- TmZn5 (P63/mmc): DFT (r2SCAN) (remark: metallic, and in good metals electrons carry most of the heat) K/G 1.77, compressional wave velocity 4.37 km/s, shear wave velocity 2.48 km/s, average elastic wave velocity v$_m$ 2.75 km/s, Debye temperature 324 K, lower limit of lattice thermal conductivity 0.81 W/(m K)
- Hf$_6$CN$_2$ (P-31m): DFT (r2SCAN) (remark: metallic, and in good metals electrons carry most of the heat) K/G 2.35, compressional wave velocity 4.56 km/s, shear wave velocity 2.38 km/s, average elastic wave velocity v$_m$ 2.66 km/s, Debye temperature 316 K, lower limit of lattice thermal conductivity 0.82 W/(m K)
- YPSe (Pnma): DFT (r2SCAN) K/G 1.58, compressional wave velocity 5.22 km/s, shear wave velocity 3.06 km/s, average elastic wave velocity v$_m$ 3.39 km/s, Debye temperature 362 K, lower limit of lattice thermal conductivity 0.81 W/(m K)
- Sr(BF$_4$)$_2$ (strontium tetrafluoroborate) (C2/m): DFT (r2SCAN) K/G 3.10, compressional wave velocity 4.13 km/s, shear wave velocity 1.96 km/s, average elastic wave velocity v$_m$ 2.21 km/s, Debye temperature 288 K, lower limit of lattice thermal conductivity 0.86 W/(m K)
- AlVF$_5$ (Immm): r2SCAN+U K/G 2.51, compressional wave velocity 7.05 km/s, shear wave velocity 3.60 km/s, average elastic wave velocity v$_m$ 4.03 km/s, Debye temperature 525 K, lower limit of lattice thermal conductivity 1.5 W/(m K)
- Sr4CuAg3 (Pmm2): DFT (r2SCAN) (remark: metallic, and in good metals electrons carry most of the heat) K/G 2.01, compressional wave velocity 3.17 km/s, shear wave velocity 1.73 km/s, average elastic wave velocity v$_m$ 1.93 km/s, Debye temperature 184 K, lower limit of lattice thermal conductivity 0.38 W/(m K)
- Sr3Pd4Si2 (C2/m): DFT (r2SCAN) (remark: metallic, and in good metals electrons carry most of the heat) K/G 3.11, compressional wave velocity 4.01 km/s, shear wave velocity 1.90 km/s, average elastic wave velocity v$_m$ 2.14 km/s, Debye temperature 226 K, lower limit of lattice thermal conductivity 0.55 W/(m K)
- CaLaMg$_4$Pt$_2$ (Amm2): DFT (r2SCAN) (remark: metallic, and in good metals electrons carry most of the heat) K/G 2.11, compressional wave velocity 3.98 km/s, shear wave velocity 2.14 km/s, average elastic wave velocity v$_m$ 2.39 km/s, Debye temperature 250 K, lower limit of lattice thermal conductivity 0.57 W/(m K)
- Ni2SnGe (Pbcm): DFT (r2SCAN) (remark: metallic, and in good metals electrons carry most of the heat) K/G 2.83, compressional wave velocity 4.74 km/s, shear wave velocity 2.32 km/s, average elastic wave velocity v$_m$ 2.61 km/s, Debye temperature 314 K, lower limit of lattice thermal conductivity 0.85 W/(m K)
- LaNi$_5$Si$_3$ (Cmcm): DFT (r2SCAN) (remark: metallic, and in good metals electrons carry most of the heat) K/G 2.23, compressional wave velocity 6.14 km/s, shear wave velocity 3.25 km/s, average elastic wave velocity v$_m$ 3.63 km/s, Debye temperature 450 K, lower limit of lattice thermal conductivity 1.2 W/(m K)
- BaNi$_3$As$_2$ (C2/m): DFT (r2SCAN) (remark: metallic, and in good metals electrons carry most of the heat) K/G 2.93, compressional wave velocity 3.89 km/s, shear wave velocity 1.88 km/s, average elastic wave velocity v$_m$ 2.12 km/s, Debye temperature 240 K, lower limit of lattice thermal conductivity 0.62 W/(m K)
- Ba$_2$InRuO$_6$ (Fm-3m): DFT (r2SCAN) K/G 1.80, compressional wave velocity 6.22 km/s, shear wave velocity 3.51 km/s, average elastic wave velocity v$_m$ 3.90 km/s, Debye temperature 484 K, lower limit of lattice thermal conductivity 1.3 W/(m K)
- CaRuSi$_2$ (P2$_1$/m): DFT (r2SCAN) (remark: metallic, and in good metals electrons carry most of the heat) K/G 2.02, compressional wave velocity 6.52 km/s, shear wave velocity 3.56 km/s, average elastic wave velocity v$_m$ 3.97 km/s, Debye temperature 451 K, lower limit of lattice thermal conductivity 1.1 W/(m K)
- sulvanite-type Cu$_3$NbTe$_4$: r2SCAN+rVV10 K/G 1.51, compressional wave velocity 3.34 km/s, shear wave velocity 1.98 km/s, average elastic wave velocity v$_m$ 2.19 km/s, Debye temperature 221 K, lower limit of lattice thermal conductivity 0.47 W/(m K)
- CaScF$_5$ (Immm): DFT (r2SCAN) K/G 2.46, compressional wave velocity 6.59 km/s, shear wave velocity 3.38 km/s, average elastic wave velocity v$_m$ 3.79 km/s, Debye temperature 448 K, lower limit of lattice thermal conductivity 1.2 W/(m K)
- BaCu$_4$Ga$_6$ (P-6m2): DFT (r2SCAN) (remark: metallic, and in good metals electrons carry most of the heat) K/G 1.99, compressional wave velocity 4.31 km/s, shear wave velocity 2.37 km/s, average elastic wave velocity v$_m$ 2.64 km/s, Debye temperature 307 K, lower limit of lattice thermal conductivity 0.77 W/(m K)
- CeMnSi2 (Cmcm): DFT (r2SCAN) (remark: metallic, and in good metals electrons carry most of the heat) K/G 1.31, compressional wave velocity 5.53 km/s, shear wave velocity 3.41 km/s, average elastic wave velocity v$_m$ 3.76 km/s, Debye temperature 422 K, lower limit of lattice thermal conductivity 0.98 W/(m K)
- ScInS$_2$ (R-3m): DFT (r2SCAN) K/G 1.78, compressional wave velocity 4.74 km/s, shear wave velocity 2.68 km/s, average elastic wave velocity v$_m$ 2.99 km/s, Debye temperature 314 K, lower limit of lattice thermal conductivity 0.70 W/(m K)
- La$_6$ZnSb$_2$ (P-62m): r2SCAN+rVV10 (remark: metallic, and in good metals electrons carry most of the heat) K/G 1.99, compressional wave velocity 3.46 km/s, shear wave velocity 1.90 km/s, average elastic wave velocity v$_m$ 2.12 km/s, Debye temperature 198 K, lower limit of lattice thermal conductivity 0.40 W/(m K)
- La2AuN (Cmcm): DFT (r2SCAN) (remark: metallic, and in good metals electrons carry most of the heat) K/G 2.71, compressional wave velocity 3.75 km/s, shear wave velocity 1.87 km/s, average elastic wave velocity v$_m$ 2.09 km/s, Debye temperature 221 K, lower limit of lattice thermal conductivity 0.52 W/(m K)
- YSc$_3$As$_4$ (Cmmm): DFT (r2SCAN) (remark: metallic, and in good metals electrons carry most of the heat) K/G 1.49, compressional wave velocity 5.77 km/s, shear wave velocity 3.44 km/s, average elastic wave velocity v$_m$ 3.81 km/s, Debye temperature 407 K, lower limit of lattice thermal conductivity 0.91 W/(m K)
- V4Mo2O13 (P1): r2SCAN+U K/G 1.40, compressional wave velocity 5.62 km/s, shear wave velocity 3.40 km/s, average elastic wave velocity v$_m$ 3.76 km/s, Debye temperature 483 K, lower limit of lattice thermal conductivity 1.3 W/(m K)
- CsC$_2$N$_5$ (C2/c): DFT (r2SCAN) K/G 2.33, compressional wave velocity 2.92 km/s, shear wave velocity 1.53 km/s, average elastic wave velocity v$_m$ 1.71 km/s, Debye temperature 196 K, lower limit of lattice thermal conductivity 0.50 W/(m K)
- KGeON (Pca2$_1$): DFT (r2SCAN) K/G 2.15, compressional wave velocity 5.87 km/s, shear wave velocity 3.14 km/s, average elastic wave velocity v$_m$ 3.51 km/s, Debye temperature 422 K, lower limit of lattice thermal conductivity 1.1 W/(m K)
- Ni2Si (Cmcm): DFT (r2SCAN) (remark: metallic, and in good metals electrons carry most of the heat) K/G 4.36, compressional wave velocity 6.18 km/s, shear wave velocity 2.59 km/s, average elastic wave velocity v$_m$ 2.93 km/s, Debye temperature 397 K, lower limit of lattice thermal conductivity 1.3 W/(m K)
- YCrO4 (I41/a): r2SCAN+U K/G 2.52, compressional wave velocity 7.02 km/s, shear wave velocity 3.58 km/s, average elastic wave velocity v$_m$ 4.01 km/s, Debye temperature 525 K, lower limit of lattice thermal conductivity 1.5 W/(m K)
- Ta2Pd9Ga (P4/mmm): DFT (r2SCAN) (remark: metallic, and in good metals electrons carry most of the heat) K/G 2.57, compressional wave velocity 4.92 km/s, shear wave velocity 2.49 km/s, average elastic wave velocity v$_m$ 2.79 km/s, Debye temperature 336 K, lower limit of lattice thermal conductivity 0.90 W/(m K)
- La$_6$Ge$_2$SbTe$_3$ (C2/m): r2SCAN+rVV10 (remark: metallic, and in good metals electrons carry most of the heat) K/G 1.72, compressional wave velocity 4.09 km/s, shear wave velocity 2.34 km/s, average elastic wave velocity v$_m$ 2.60 km/s, Debye temperature 241 K, lower limit of lattice thermal conductivity 0.47 W/(m K)
- LaNi$_4$In (Cmmm): DFT (r2SCAN) (remark: metallic, and in good metals electrons carry most of the heat) K/G 2.39, compressional wave velocity 4.83 km/s, shear wave velocity 2.50 km/s, average elastic wave velocity v$_m$ 2.80 km/s, Debye temperature 332 K, lower limit of lattice thermal conductivity 0.87 W/(m K)
- Sc$_4$IrGa$_3$ (Pmm2): DFT (r2SCAN) (remark: metallic, and in good metals electrons carry most of the heat) K/G 2.13, compressional wave velocity 4.82 km/s, shear wave velocity 2.59 km/s, average elastic wave velocity v$_m$ 2.89 km/s, Debye temperature 323 K, lower limit of lattice thermal conductivity 0.78 W/(m K)
- CaNi$_4$Si$_2$ (P4$_2$/mnm): DFT (r2SCAN) (remark: metallic, and in good metals electrons carry most of the heat) K/G 2.04, compressional wave velocity 6.50 km/s, shear wave velocity 3.54 km/s, average elastic wave velocity v$_m$ 3.95 km/s, Debye temperature 497 K, lower limit of lattice thermal conductivity 1.4 W/(m K)
- La$_2$RuAl$_3$ (P6$_3$/mmc): DFT (r2SCAN) (remark: metallic, and in good metals electrons carry most of the heat) K/G 1.74, compressional wave velocity 4.94 km/s, shear wave velocity 2.82 km/s, average elastic wave velocity v$_m$ 3.13 km/s, Debye temperature 337 K, lower limit of lattice thermal conductivity 0.77 W/(m K)